Calculated properties

According to r²SCAN+rVV10, the band of the Hf-Cl stretch of Cl bonded to Hf (one mode per cell) at the reacting site after the step O-H* + O-HfCl3* → (O)2HfCl2* + HCl (earlier: HfCl4 binds at O-H and loses Cl as HCl) on hydroxylated hexagonal La$_2$O$_3$(0001) at a coverage of 10.0 OH per nm² (lateral cell size 1.2 nm²) (remark: such values missed their lab check in r2SCAN+rVV10; one of several forms of this termination; the product may have lower forms; less sure, as it couples to atoms that were held) has a harm. freq. of 327 cm⁻¹ and a harmonic frequency ω of the deuterated analog (D for H) of 318 cm⁻¹. According to binary-encounter-Bethe (BEB) theory on G0W0 levels//ωB97X-D3(BJ), gaseous GeHI (name: iodogermylene) (remark: this method missed its lab check) has a peak total electron-impact ionisation cross-section of 10.4 Å². According to r²SCAN, a Zn atom (bonded to 4 O; 3.27 Å from the defect) at an O vacancy holding two H (charge 0; as two H on metals; the missing O was bonded to 1 Ga and 3 Zn; nearest metals Ga at 1.8 Å, Zn at 2.1 Å, Zn at 2.2 Å, Zn at 3.1 Å and Zn at 3.2 Å) in amorphous Ga-Zn-O with Ga:Zn = 1:2 (remark: such values missed their lab check; a learned potential made the glass; includes a lasting rearrangement of the glass) has a nuclear quadrupole coupling constant C_Q of ⁶⁷Zn of -19.0 MHz and a η (EFG) of 0.76. According to RPBE//rev-vdW-DF2, breakdown of HCOOH* into HCO* and OH* on an Mo(110) surface carrying a preadsorbed I layer of 5.3 atoms per nm² (simulation cell of 1.12 nm² in the surface plane) (remark: not checked against measurements; the layer rearranges into a higher form than its reference, and a lower one may exist) has a reaction energy relative to isolated adsorbed species, without coadsorbate interactions of -1.10 eV. According to r²SCAN ΔSCF on r²SCAN+rVV10 geometries, a surface O atom (bonded to Ge, and to Al of the adsorbate; level with the adsorbate-free surface's top heavy atom) beside the adsorbed product of the step O-H* + AlMe2(OiPr) → O-AlMe(OiPr)* + CH4 on OH- and H-passivated Ge(100)-2×1 (one of each per dimer, OH lining one side of the row and H the other) (surface coverage 0.78 nm⁻²) (remark: its lab check passed, but had no case like this; the product may have lower forms) has an O 1s BE (vs. E$_{vac}$ of the adsorbate-free surface, one-point calibration to experiment) of 534.43 eV. At the RPBE//rev-vdW-DF2 level, SiH$_2$CH$_3$ on Co/Si-terminated CoSi(100) with 8.5 preadsorbed Cl atoms/nm² (simulation cell of 1.17 nm² in the surface plane) (remark: the same calculation in rev-vdW-DF2 missed its lab check on clean surfaces; the surface itself rearranges; the layer rearranges into a higher form than its reference, and a lower one may exist) shows a ΔE$_f$ (vs. CH$_4$(g), SiH$_4$(g), H$_2$(g)) of 1.68 eV and an adsorption energy relative to that on the clean surface (positive = destabilized) of 1.92 eV. According to PBEsol on HSE06 geometries, the F$_{\mathrm{i}}$-F$_{\mathrm{O}}$ complex in monoclinic zirconia (charge -1, spin 1/2, on the O site with 3 Zr at a mean 2.09 Å, about C1 symmetry, nucleus: Zr with 7 O at 2.07 to 2.32 Å, 3.37 Å from the atom with the most spin) (remark: hardly checked against measurements for such a metal; much of the isotropic part may be the PAW potential's error; the isotropic part is numerically unsure by about 3 MHz; the orbital term is left out, and may be large; the isotropic part lacks core polarization) has a ⁹¹Zr Fermi contact term A$_{iso}$ of 16.3 MHz. At the HSE06 level, the H$_{\mathrm{i}}$-N$_{\mathrm{O}}$ complex in theta-alumina (ground-state structure at each charge state q) (remark: the pair may not be bound; its two charges lie on unlike sites or axes; not checked against measurements) shows a (0/+2) CTL above the VBM of 0.77 eV, a pressure derivative of the (+2/0) level position above the valence-band maximum of -9 meV/GPa and a shift per unit pressure of the (+2/0) trap depth measured from the conduction band edge, E$_C$ − E$_T$ of 55 meV/GPa. According to HSE06 on r²SCAN geometries, an In atom (neighbours O at 2.06, 2.07, 2.17, 2.18, 2.32 and 2.42 Å; nearest metal Zn at 2.97 Å; 7.2 Å from the defect) at an O vacancy holding one H (charge 0; as H on metal; the missing O was bonded to 2 Ga and 1 Zn; nearest metals Ga at 1.7 Å, Zn at 2.0 Å, Ga at 2.3 Å, Zn at 3.0 Å and Zn at 3.4 Å) in InGaZnO$_4$ (amorphous, low density, 5.24 g/cm³) (remark: a learned potential made the glass; it may ionize in a larger cell; this form is never the stable one in HSE06) has a s-channel spin population in the atom's projector augmented-wave sphere of 0.002 electrons, a l = 1 projected spin population in the atom's PAW augmentation sphere of 0.001 electrons and a local d spin magnetization in the PAW sphere of 0.000 electrons. At the LDA level, the polar Pca2₁ phase of Hf$_{0.5}$Zr$_{0.5}$O$_2$ with 6.25 cat.% Ca and compensating vacancies on 3.12% of O sites (ε$_{xx}$ = ε$_{yy}$ = +2% referred to the polar phase's (001) plane, this phase's own lowest-energy orientation, one SQS realization, Hf$_{15}$Zr$_{15}$Ca$_2$O$_{62}$) (remark: not checked against measurements) shows a ΔE relative to the polar Pca2_1 film of -17.3 meV per formula unit. According to r²SCAN, the F$_{\mathrm{O}}$-Ag$_{\mathrm{Zn}}$ complex in wurtzite zinc oxide (q = 0) has an average net Bader charge of 2 zinc atoms at a distance of 2.6 Å from the defect centre of 1.29 e, an atoms-in-molecules (AIM) charge of one zinc atom 2.7 Å from the defect's center of 1.29 e, an average net Bader charge of 3 oxygen atoms at a distance of 2.8 Å from the defect centre of -1.23 e, an atoms-in-molecules (AIM) charge of one oxygen atom 3.1 Å from the defect's center of -1.27 e, an atoms-in-molecules (AIM) charge of one oxygen atom 3.3 Å from the defect's center of -1.27 e and an average net Bader charge of 2 oxygen atoms at a distance of 3.8 Å from the defect centre of -1.27 e. At the optB88-vdW//rev-vdW-DF2 level, O-precovered Rh(111) (9.9 O per nm²) with adsorbed Rh(CO)$_2$ (simulation cell of 1.01 nm² in the surface plane) (remark: the same calculation in rev-vdW-DF2 missed its lab check on clean surfaces; a ligand is bound by another atom than usual; the search may have missed a lower arrangement of the layer) shows an adsorption energy relative to that on the clean surface (positive = destabilized) of 0.83 eV. According to rev-vdW-DF2, the reaction Ni(dmap)2* → Ni(CH3N(CH3)CH2C(CH3)O)(dmap)* + H* on Al/Ni-terminated NiAl(110) precovered with 2.4 CH3 per nm² (1.64 nm² cell, dmap: 1-dimethylamino-2-propoxide) (remark: this method missed its lab check on clean surfaces' barriers) has a forward barrier E$_a$,fwd, referenced to the adsorbed reactant of 1.30 eV and a ΔE$_a$,app (covered − clean), with gas-phase reference states of 0.12 eV. At the G0W0@ωB97X-D3(BJ)//ωB97X-D3(BJ) level, gaseous TeCl3 (name: tellurium trichloride) (remark: not checked against measurements) shows an IE of occupied level 7, numbered from the top with degenerate levels merged of 12.3 eV, an IE of occupied level 8, numbered from the top with degenerate levels merged of 12.9 eV, an IE of occupied level 9, numbered from the top with degenerate levels merged of 13.3 eV, an IE of occupied level 10, numbered from the top with degenerate levels merged of 13.9 eV, an IE of occupied level 11, numbered from the top with degenerate levels merged of 14.6 eV and an IE of occupied level 12, numbered from the top with degenerate levels merged of 14.8 eV. According to r²SCAN+rVV10, the band of the bend of OH bonded to Hf (mixed with the Hf-O stretch of OH bonded to Hf; bend of OH bonded to two Hf; one mode per cell) at the reacting site before the step O-H* + SiMe3(NMe2) → O-SiMe3* + HNMe2 on amorphous HfO$_2$ slab bearing 6.7 OH per square nanometer of surface (lateral cell size 1.2 nm²) (remark: such values missed their lab check in r2SCAN+rVV10; one small patch, and a learned potential made the glass; less sure, as it couples to atoms that were held) has a harm. freq. of 546 cm⁻¹. At the ωB97M-V/C-PCM//B3LYP-D4 level, the aqueous cleavage of the Si-P bond of SiF3-PH2 (a cluster model of phosphorus-doped silicon) by OH⁻ (3 further explicit waters, etchant at 1 mol/L, associative path) (remark: this method missed its lab check; the change with temperature is unreliable) shows a log10(k$_{Eyring}$/s⁻¹) per bond at 80 °C with 1 mol/L etchant of 5.1. According to LAK on r²SCAN geometries, InGaZnO4 (R3m) with Ce on 11.1% of the In sites (1.4×10²¹ cm⁻³) (crystal with Ga and Zn in separate layers, periodic array of neutral dopants, at the undoped r2SCAN lattice, no spin-orbit coupling) (remark: not checked against measurements; dopant states pin the Fermi level, so the carrier count is an estimate) has a cerium character of the conduction band edge of 0.4 % and a CB edge exchange splitting (minority spin minus majority spin) of 0.003 eV. At the HSE06 on r²SCAN geometries level, an O atom (bonded to 1 Ga and 2 Zn; 3.14 Å from the defect) at an O vacancy with one H 4.0 Å away (charge -1; as H on metal; the missing O was bonded to 2 Ga and 2 Zn; the metals nearest to the vacant site are Ga at 1.3 Å, Zn at 1.8 Å, Zn at 2.1 Å, Zn at 3.2 Å and Zn at 3.4 Å) in amorphous Ga-Zn-O with Ga:Zn = 1:1 (remark: such values missed their lab check; a learned potential made the glass; metals trap two of the electrons) shows an electric quadrupole coupling constant C_Q of the O-17 nucleus of 5.04 MHz. At the HSE06 ΔSCF on r²SCAN+rVV10 geometries level, an F atom (bonded to Sn of the surface) of reacted MoF6 (split into F5Mo (on O and Sn) and F (on Sn)) on bare rutile SnO2(110) (coverage 0.78 per nm²) (remark: its lab check passed, but had no case like this; other products may be lower) shows a F 1s BE (vs. E$_{vac}$ of the adsorbate-free surface, one-point calibration to experiment) of 689.73 eV. At the ωB97M-V//r²SCAN+rVV10 level, the reaction Al* + 3 F* + 3 Htfac(g) → Al vacancy + Al(tfac)3(g) + 3 HF(g) (tfac = trifluoroacetylacetonate) at a top Al atom (originally bonded to 6 F) on six-coordinate site of α-AlF$_3$(01$\bar{1}$2) (lateral cell area of 1.92 nm²) (remark: r2SCAN+rVV10 missed its lab check on which materials etch) shows a ΔE$_{rxn}$ per atom removed (overall reaction) of 4.02 eV. According to ωB97M-V/SMD//B3LYP-D4, aqueous OH⁻ etching of the Si-O bond of Si(OH)$_3$-OH (cluster-continuum, 1 added explicit waters, etchant at 1 M, addition–elimination via an adduct) (remark: this method missed its lab check; with so few waters the separated reactants lie too high, so the etchant seems too reactive) has a Gibbs energy change ΔG for forming the prereaction complex from the separated reactants at 25 °C of -27.3 kJ/mol, a Gibbs free energy of the first transition state (Si-O bond formation and H transfer) relative to the separated reactants at 25 °C of 20.6 kJ/mol, a ΔG(separated reactants → intermediate adduct) at 25 °C of -14.2 kJ/mol, a ΔG(TS2, Si–O cleavage + H transfer) vs. separated reactants at 25 °C of 20.4 kJ/mol and a Gibbs free energy of the product complex relative to the separated reactants at 25 °C of -26.2 kJ/mol. According to DD-PBE0 on HSE06 geometries, Na$_{\mathrm{Al}}$ in wurtzite aluminum nitride (charge -1, spin 1/2, about Cs symmetry, nucleus: Na with 4 N at 2.17 to 2.22 Å, part of the defect, 2.22 Å from the atom with the most spin) has an e²qQ/h for ²³Na of 6.26 MHz and a net spin within the atom's Voronoi cell of 0.028 electrons. At the r²SCAN level, Bi on W's site in amorphous Ni55W45 (mean over sites) (remark: not checked against measurements; a learned potential made the glass; only 1 site gave a value; sites were chosen for an easy hop of the host's atom) shows a binding energy to a neighboring W vacancy (positive = attractive) of 1.17 eV. According to r²SCAN, a freestanding NW (wire axis ∥ [2$\bar{1}$$\bar{1}$0], D = 0.58 nm) of trigonal Al$_3$Pt$_2$ (space group No. 164) (wire stoichiometry Al$_4$Pt$_3$, 7 atoms in the 1D unit cell) (remark: magnetic here, unlike the bulk, perhaps spuriously; functionals differ widely on its moments; another spin state competes) has a maximum magnetic moment per atomic site of 0.20 μB, a minimum local magnetic moment (negative if antiparallel to the largest) of 0.00 μB and a net total of the atom-resolved magnetic moments (7-atom cell) of 0.40 μB. According to r²SCAN on HSE06 geometries, vanadium replacing Si adjacent to P replacing Si in 4H-silicon carbide (4H phase, net charge 0, total spin 1, both on silicon k sites, approximate point group C1) has a spin population summed over all C atoms of 0.03 electrons, a spin population summed over all P atoms of 0.02 electrons, a spin population summed over all Si atoms of 0.14 electrons and a spin population summed over all V atoms of 1.81 electrons. At the r²SCAN level, an O atom (bonded to 2 In, 1 Ga and 1 Zn; 2.72 Å from the defect) at an O vacancy (charge 0; the missing O was bonded to 3 In and 1 Zn; nearest metals In at 1.9 Å, Zn at 1.9 Å, In at 2.1 Å, In at 3.2 Å and Zn at 3.5 Å) in amorphous phase of In-Ga-Zn-O with 3:2:1 cation stoichiometry (remark: such values missed their lab check; a learned potential made the glass; it may ionize in a larger cell) shows an electric quadrupole coupling constant C_Q of the O-17 nucleus of 3.82 MHz and a η (EFG) of 0.63. According to r²SCAN, near-interface N vacancy in Al$_2$O$_3$/GaN(0001) (interface 2 (Al$_2$O$_3$ on N-polar GaN(000$\bar{1}$)), 0.9 Å into the GaN) (remark: one site in one model; one charge is only metastable; the same calculation in HSE06 missed its lab check) has a defect transition level (+2/+1) above E$_V$ of GaN of -0.19 eV, a defect transition level (+1/0) above E$_V$ of GaN of 3.13 eV and a defect transition level (0/-1) above E$_V$ of GaN of 3.21 eV. According to RPBE, vacancy-mediated W diffusion on the Ta sublattice in WC-type tantalum nitride (path: the lowest for long-range travel along one line) (remark: a rival form or path lies close; not checked against measurements) has a migration volume (positive if pressure raises the barrier) of 3.6 Å3, a strain derivative of the migration barrier for biaxial strain in the (001) plane (tensile positive) of -98 meV/%, a (∂E$_m$/∂ε)_min over orientations, uniaxial stress along [100], tension positive of -90 meV/% and a maximum strain derivative of the migration barrier over orientations, uniaxial stress along [100] (tensile strain positive) of 66 meV/%. According to HSE06, near-interfacial V_O defect with one Cl atom added, a-HfO$_2$ on a-Al$_2$O$_3$ (d$_{int}$ = 0.1 Å (in a-Al$_2$O$_3$, from interface #1)) (remark: one site in one model) has a net spin magnetic moment in charge state +1 of 0.00 μB, a d(Cl–Hf), shortest bond of the Cl atom, q = +1 of 2.424 Å and an atomic charge of Cl in the intrinsic atomic orbital basis, charge state +1 of -0.23 e. At the r²SCAN molecular dynamics level, one impact of a neutral 15 eV Ar atom on rearranged form of amorphous Si3N4 with F and NH (incident along the normal, on a line that passes 1.77 Å from H 0.7 Å above the top and 1.30 Å from N at the top, slab at 0 K, depths below the host's highest atom, negative above it) (remark: one trajectory, not a mean; a learned potential made the glass) shows a distance of the incident particle from the nearest target atom 1.3 fs into the simulation of 3.05 Å, a distance of the incident particle from the nearest target atom 8.8 fs into the simulation of 2.56 Å, a distance of the incident particle from the nearest target atom 16.3 fs into the simulation of 2.21 Å, a distance of the incident particle from the nearest target atom 25.3 fs into the simulation of 1.99 Å, a distance of the incident particle from the nearest target atom 35.8 fs into the simulation of 2.08 Å and a distance of the incident particle from the nearest target atom 40.3 fs into the simulation of 2.03 Å. According to HSE06, the N$_{\mathrm{O}}$-F$_{\mathrm{O}}$ complex in hafnon (hafnium silicate) (charge -1, spin 1/2, about Cs symmetry, nucleus: O with 1 Si at 1.64 Å and 2 Hf at 2.07 to 2.34 Å, 2.88 Å from the atom with the most spin, mean of 2 alike) (remark: this charge is never the stable one) has an oxygen-17 hyperfine interaction tensor eigenvalue closest to zero of -36.8 MHz, a principal component of A(¹⁷O) with the second-largest magnitude of -36.9 MHz, a principal component of A(¹⁷O) with the largest absolute value of -64.4 MHz and a core correction A$_{1c}$ to the ¹⁷O Fermi-contact hyperfine coupling of 6.78 MHz. According to r²SCAN, the O$_{\mathrm{i}}$-P$_{\mathrm{Ge}}$ complex in zinc-blende Si$_{0.5}$Ge$_{0.5}$ (an ordered alloy, charge -1, C2v symmetry, local vibrational mode: the highest of 8, an asymmetric Si-O-Si stretch) has an isotopic shift in harmonic frequency when the defect's ¹⁶O is replaced by ¹⁸O of -32.7 cm⁻¹.